Computed values

The reaction [C5H7O2]* + RuCp2 → C5H5* + [C5H7O2]Ru(C5H5) (RuCp2 = bis(cyclopentadienyl)ruthenium) at a full inhibitor layer of acetylacetone (enol) (bound by Hacac + NH2* → C5H7O2* + NH3; 3.4 per nm²), less one molecule per cell, on amorphous Si3N4, surface groups: 4.3 NH2/nm² + 4.3 NH/nm² (1.16 nm² cell, gas at 10 Pa) was studied in transition-state theory on HSE06-D3(BJ)//r2SCAN+rVV10 (remark: not checked against measurements; from a constrained structure, not a true saddle; its edge-sharing tetrahedra may be unusually reactive; one patch of a glass that a learned potential made; the slab has a lower form; with estimated vibrations), where its log10 k_fwd (k_fwd in s⁻¹, adsorbed reactant) at 250 °C equals -45.0.

Within r2SCAN+rVV10, polar orthorhombic (Pca21) Hf0.5Zr0.5O2 with Ga on 3.12% of the cation sites, Sc on 3.12% of the cation sites and compensating vacancies on 1.56% of the O sites (stress-free, one quasi-random Hf15Zr15GaScO63 cell, uniform polarization reversal with the polar and spacer layers swapping roles) (remark: the band's highest image may be no saddle; another path to the same state is lower) is found to have a volume per cation site at the transition state of 36.34 Å3 and a calculated bandgap (at the transition state) of 3.97 eV.

Within RPBE//r2SCAN+rVV10, the etch step (*O)3SiH + HF(g) + NH3(g) → (*O)2SiHF + *OH + NH3(g) (HF breaking the Si-O back bond, with NH3 as the proton's relay) on α-cristobalite SiO2(101) with 4.9 Si-H per nm² (1.63 nm² cell) (remark: r2SCAN+rVV10 missed its lab check on barriers; a better way to the gas may need less; a higher saddle may lie on the way; the saddle covers only a later part of the step) is found to have an effective activation energy Ea,eff (largest rise from any state to any subsequent state, desorption included) of 0.86 eV.

Within r2SCAN+rVV10, O atom adsorbed on the clean Au(111) surface (coverage 0.86 per nm²) (remark: this method missed its lab check; the real surface's reconstruction is left out) is found to have an electronic adsorption energy ΔE_ads, exothermic negative of -3.14 eV and an energy of adsorption from half an isolated O2 molecule of -0.31 eV.

aqueous Si–N cleavage in a silicon nitride cluster model (ring Si(OH)2NH(SiH2NH)2, site Si(OH)2-NH, etchant HF) (3 further explicit waters, etchant at 1 mol/L, associative path) was studied in LC-ωPBE-D3(BJ)/SMD//B3LYP-D4 (remark: this method missed its lab check; the change with temperature is unreliable; ωB97M-V's Si-N barriers are far below those from measured etch rates), where its log₁₀(k_TST/s⁻¹) per bond (80 °C, [etchant] = 1 M) equals 5.3.

Within r2SCAN+rVV10//rev-vdW-DF2, the reaction Al(CH3CH(CH2)CH3)(CH3)* → Al(CH3CH(CH2)CH3)* + CH3* on Al-terminated Al3Ti(110) (remark: this method puts whole depositions too far uphill) is found to have an energy of reaction with all species adsorbed separately of 0.07 eV.

the F⁻-induced scission of the Al–O bond of Al(OH)2(H2O)-OSi(OH)3 (a model cluster for Al silicate) in water (3 further explicit waters, etchant at 1 mol/L, a path on which the metal first binds the new group) was studied in ωB97M-V/C-PCM//B3LYP-D4 (remark: this method missed its lab check; in ωB97M-V/SMD it lies below a neighboring minimum, so is no barrier from that side; includes the metal's uptake of water; the metal may hold too few waters; forms with a further bridge, which can be much lower, were left out), where its G(TS3, Al-O breaking) − ΣG(isolated reactants) at 25 °C equals -28.3 kJ/mol.

Within r2SCAN meta-GGA, Sn substituting for Al at the (211) twin boundary in θ-CuAl2 (substituting on the most compressed Al site, one solute atom per 0.74 nm²) (remark: not checked against measurements) is found to have a segregation energy relative to a substitutional site in bulk CuAl2 (negative = favorable segregation) of 0.15 eV.

the gas-phase dissociative ionization e⁻ + Cu(hfac)(vtms) → Cu(vtms) + hfac⁺ (rearranged) + 2 e⁻ (hfac: hexafluoroacetylacetonato, vtms: vinyltrimethylsilane) was studied in r2SCAN-D4//ωB97X-D3(BJ) (remark: not checked against measurements), where its thermodynamic threshold (T = 0 K) equals 15.44 eV.

Within r2SCAN-D4//ωB97X-D3(BJ), the gas-phase dissociative ionization e⁻ + InH2(NEtMe) → InH2 + NEtMe⁺ (rearranged) + 2 e⁻ (remark: not checked against measurements) is found to have a thermodynamic threshold (T = 0 K) of 7.80 eV.

The reaction H* + H* → H2(g) (recombinative desorption) at two bonded surface atoms (Ge-H and Sn-H) on hydrogen-passivated germanium (110) surface (1.36 nm² cell) was studied in r2SCAN+rVV10 (remark: not checked against measurements; the surface rearranged as it relaxed), where its reaction energy to the separated products equals 0.96 eV, its energy change of reaction up to the adsorbed products equals 0.92 eV and its energy needed to release the adsorbed product into the gas phase equals 0.05 eV.

An O atom (bonded to 2 In and 2 Zn; to 2 In and 1 Zn without the defect; 3.00 Å from the defect) at interstitial H (charge -1; as H on metal; nearest metals In at 1.9 Å, Zn at 2.1 Å, Ga at 2.1 Å, Zn at 2.3 Å and In at 3.1 Å) in amorphous InGaZnO4 was studied in r2SCAN meta-GGA (remark: such values missed their lab check; a learned potential made the glass; usually not the lowest form at this charge), where its ¹⁷O QCC (C_Q) equals 2.66 MHz and its EFG asymmetry parameter η equals 0.70.

3-hexyne adsorbed on Si(100)-(2×1), with one Cl on each dimer atom (coverage 0.85 per nm², reacted: C6H10Cl (with Cl from the surface, on Si)) was studied in RPBE-D3//r2SCAN+rVV10 (remark: not checked against measurements; other products may be lower), where its adsorption energy with surface reaction, referenced to the gas-phase molecule (exothermic negative) equals -0.18 eV.

An N atom (bonded to 3 Si at 1.74 to 1.79 Å; 2.7 Å into the amorphous Si3N4 from the interface) in a stack of Si3N4 with an overlayer of SiO2 (model 2) was studied in HSE06 ΔSCF (remark: atoms' shifts narrowly missed their lab check; one small model of the interface), where its N 1s BE shift (reference: mean peak position inside the amorphous Si3N4 film) equals 0.22 eV.

ditantalum silicide [I4/mcm, tetragonal] (r2SCAN structure) was studied in HSE06 hybrid DFT, where its ⟨vF⟩ equals 5.41 ×10⁵ m/s.

The O_i defect in alpha-aluminium trifluoride was studied in HSE06 hybrid DFT (remark: a lower state may be missing; this method missed its lab check), where its highest stable defect charge state equals 1 e.

Within rev-vdW-DF2, Nb2I10 in solid form (molecular crystal, space group P-1, 1 formula unit per primitive cell) (remark: the crystal's vibrations may need more k-points) is found to have a lowest non-acoustic phonon frequency at the Gamma point of 28 cm^-1.

Within DFT (PBEsol), wurtzite GaN co-doped with Ca (25% of cation sites) and Ta (12.5% of cation sites) (stress-free, one quasi-random Ga30Ca12Ta6N48 cell, single domain) (remark: the same calculation in r2SCAN+rVV10 missed its lab check) is found to have a piezoelectric tensor component d31 of -4.2 pm/V and a piezoelectric tensor component d15 of -8.6 pm/V.

Within B2GP-PLYP-D3(BJ)//ωB97X-D3(BJ), dissociative electron ionisation of an isolated RuO2I molecule giving neutral RuOI, O⁺ and 2 outgoing electrons (remark: not checked against measurements; a ground state's spin is unsure) is found to have a thermodynamic threshold (T = 0 K) of 19.17 eV.

Within r2SCAN-D4//ωB97X-D3(BJ), the gas-phase dissociative electron attachment e⁻ + Ge(vinyl)3 → Ge(vinyl)2⁻ + C2H3 (remark: not checked against measurements) is found to have a thermodynamic threshold (T = 0 K) of 1.11 eV.

Within scalar-relativistic ωB97M-V, the Rb–Pd pair (neutral atoms, isolated) (lowest electronic state found, relative to the separate atoms) (remark: not checked against measurements) is found to have an interatomic potential at 1.3 Å of 48.18 eV, an interatomic potential at 1.4 Å of 30.63 eV, an interatomic potential at 1.5 Å of 19.27 eV, an interatomic potential at 1.6 Å of 11.90 eV, an interatomic potential at 1.8 Å of 4.136 eV and an interatomic potential at 2 Å of 1.037 eV.

Within RPBE//rev-vdW-DF2, the surface step CH2NCH(ads) → CH2N(ads) + CH(ads) on CsCl-structured RuSi(110) with mixed Ru/Si termination is found to have an intrinsic activation energy of the surface step, from the adsorbed reactant of 1.29 eV.

Within r2SCAN+rVV10, polar orthorhombic (Pca21) HfO2 with Y on 6.25% of the cation sites and Ta on 6.25% of the cation sites ((001) film at 0% biaxial strain, one quasi-random Hf28Y2Ta2O64 cell) (remark: not checked against measurements) is found to have a ⟨ε^S⟩, static relative permittivity of 21.6, a clamped out-of-plane dielectric constant of the film (static) of 22.0, an ε∞ (mean) of 4.76, an εaa(0) at fixed strain, a being the long axis of 19.3, a clamped static relative permittivity along b of 23.7 and a clamped static relative permittivity along the polar axis c of 22.0.

Within r2SCAN+rVV10, an inhibitor layer of 3-hexyne (bound by hexyne → C6H9* + ½ H2) on bare copper(111) (1.48 nm² cell) (remark: this method missed its lab check on layers' densities and losses) is found to have a differential reaction energy per molecule between coverages of 0 and 0.7 nm⁻² of -0.95 eV, a differential reaction energy per molecule between coverages of 0.7 and 1.3 nm⁻² of -0.86 eV, a differential reaction energy per molecule between coverages of 1.3 and 2 nm⁻² of -0.86 eV, a differential reaction energy per molecule between coverages of 2 and 2.7 nm⁻² of -0.57 eV and a differential reaction energy per molecule between coverages of 2.7 and 3.4 nm⁻² of 0.09 eV.